At the r2SCAN+rVV10 level, monoclinic CsKBiS₂ (Pc, no. 7) shows a net moment of 0.00 μB per atom.
At the HSE06 hybrid DFT level, monoclinic MgZnSnIrSbO₈ (P2₁, no. 4) shows a net moment of 0.00 μB per atom.
According to r2SCAN meta-GGA, tetragonal Y₂Ru₃Si₃ (P4/nmm, no. 129) has a net moment of 0.00 μB per atom.
According to r2SCAN meta-GGA, Mn2Fe3Sb4 (C2/m) has a net moment of 0.00 μB per atom.
According to DFT (PBEsol), monoclinic Nb₃₁CrGe₁₅B (Cm, no. 8) has a net moment of 0.00 μB per atom.
According to r2SCAN meta-GGA, orthorhombic LiAlSi₂As₄ (Pmn2₁, no. 31) has a net moment of 0.00 μB per atom.
At the r2SCAN meta-GGA level, tetragonal Ir₃Pd₉Al₈Bi₄ (P-42m, no. 111) shows a net moment of 0.00 μB per atom.
At the r2SCAN meta-GGA level, tetragonal AcTh₂NbO₈ (I-42m, no. 121) shows a net moment of 0.00 μB per atom.
According to r2SCAN meta-GGA, monoclinic TaW₃B₄ (Pm, no. 6) has a net moment of 0.00 μB per atom.
According to r2SCAN+rVV10, orthorhombic Si₆Se (Cmcm, no. 63) has a net moment of 0.00 μB per atom.
At the r2SCAN+rVV10 level, CsLi2TlTiO4 (Ima2) shows a net moment of 0.00 μB per atom.
At the r2SCAN meta-GGA level, CsKZnPH (Cmc21) shows a net moment of 0.00 μB per atom.